BaZrO3 perovskite with combined La_Ba and K_Ba substitution (1 and 1 per 8 f.u.), stress-free P-4m2 cell, most stable atomic arrangement found by r2SCAN+rVV10 (remark: not checked against measurements) → mean bond distance around Zr 2.099 Å, length of the shortest bond to any zirconium atom 2.084 Å, Zr effective coordination number 6, maximum Zr displacement from the ideal position 0.02 Å, maximum O displacement from the ideal position 0.36 Å